r²SCAN run on low-density amorphous InGaZnO4 (5.24 g/cm³), O atom (bonded to 1 In and 2 Ga; 2.97 Å from the defect) at an O vacancy (charge 0; the missing O was bonded to 1 Ga and 2 Zn; nearest metals Ga at 1.6 Å, Zn at 1.7 Å, Zn at 2.1 Å, Zn at 2.9 Å and Ga at 3.0 Å) (remark: such values missed their lab check; a learned potential made the glass; includes a lasting rearrangement of the glass) finished: ¹⁷O quadrupolar coupling constant C_Q = 5.84 MHz, quadrupole asymmetry parameter η = 0.49
LAK on r2SCAN geometries run on In-Ga-Zn oxide (amorphous, 2:1:3 metal atomic ratio), O atom (bonded to 3 In and 1 Ga; 3.55 Å from the defect) at an O vacancy holding two H (charge +2; as one H on metal and a hydroxyl; the missing O was bonded to 1 In and 2 Zn; nearest metals Zn at 1.9 Å, In at 2.2 Å, Zn at 2.4 Å, In at 3.1 Å and Zn at 3.6 Å) (remark: such values missed their lab check; a learned potential made the glass) finished: ¹⁷O quadrupolar coupling constant C_Q = -3.17 MHz
HSE06 on r2SCAN geometries run on In-Ga-Zn oxide (amorphous, 2:1:2 metal atomic ratio), O atom (bonded to 2 In and 1 Ga; 2.77 Å from the defect) at interstitial H (charge -1; as a hydroxyl; nearest metals In at 2.6 Å, In at 2.6 Å, Zn at 2.7 Å, Zn at 2.8 Å and Zn at 3.0 Å) (remark: such values missed their lab check; a learned potential made the glass; it may ionize in a larger cell; metals trap two of the electrons, and in HSE06 such forms are almost never as stable as charge +1; includes a lasting rearrangement of the glass) finished: ¹⁷O quadrupolar coupling constant C_Q = 6.09 MHz
LAK on r2SCAN geometries run on amorphous In-Ga oxide (In:Ga = 1:1), O atom (bonded to 2 In and 2 Ga; 3.39 Å from the defect) at an O vacancy holding one H (charge -1; as H on metal; the missing O was bonded to 1 In and 2 Ga; nearest metals In at 1.5 Å, Ga at 1.7 Å, Ga at 2.7 Å, Ga at 3.5 Å and In at 3.7 Å) (remark: such values missed their lab check; a learned potential made the glass; metals trap two of the electrons, and in HSE06 such forms are almost never as stable as charge +1) finished: ¹⁷O quadrupolar coupling constant C_Q = 3.27 MHz
LAK on r2SCAN geometries run on amorphous In-Ga-Zn oxide (In:Ga:Zn = 2:1:1), O atom (bonded to 2 Ga and 1 Zn; 3.49 Å from the defect) at an O vacancy (charge +2; the missing O was bonded to 2 In and 2 Ga; nearest metals In at 2.2 Å, In at 2.5 Å, Ga at 2.5 Å, Ga at 2.6 Å and In at 3.0 Å) (remark: such values missed their lab check; a learned potential made the glass; includes a lasting rearrangement of the glass) finished: ¹⁷O quadrupolar coupling constant C_Q = 3.69 MHz
HSE06 on r2SCAN geometries run on In-Ga-Zn oxide (amorphous, 1:3:6 metal atomic ratio), O atom (bonded to 1 In and 3 Zn; 3.52 Å from the defect) at interstitial H (charge +1; as a hydroxyl; nearest metals Ga at 2.4 Å, Zn at 2.4 Å, Ga at 2.6 Å, In at 2.9 Å and Ga at 3.1 Å) (remark: such values missed their lab check; a learned potential made the glass) finished: ¹⁷O quadrupolar coupling constant C_Q = 1.60 MHz
LAK on r2SCAN geometries run on amorphous In-Ga-Zn oxide (In:Ga:Zn = 3:1:1), O atom (bonded to 2 In and 2 Zn; to 1 In and 3 Zn without the defect; 1.76 Å from the defect) at an O vacancy (charge +2; the missing O was bonded to 2 In and 2 Zn; nearest metals In at 2.0 Å, Zn at 2.3 Å, Zn at 2.3 Å, In at 3.0 Å and Zn at 3.4 Å) (remark: such values missed their lab check; a learned potential made the glass; includes a lasting rearrangement of the glass) finished: ¹⁷O quadrupolar coupling constant C_Q = -0.57 MHz
LAK on r2SCAN geometries run on In-Ga-Zn oxide (amorphous, 1:1:2 metal atomic ratio), O atom (of a hydroxyl; neighbours Zn at 2.01 Å (which has 4 O), Zn at 2.08 Å (5 O), In at 2.36 Å (6 O); H at 0.970 Å; 0.97 Å from the defect) at interstitial H (charge +1; as a hydroxyl; nearest metals Zn at 2.4 Å, Zn at 2.6 Å, Zn at 2.9 Å, In at 2.9 Å and In at 3.4 Å) (remark: such values missed their lab check; a learned potential made the glass) finished: ¹⁷O quadrupolar coupling constant C_Q = -7.01 MHz, quadrupole asymmetry parameter η = 0.18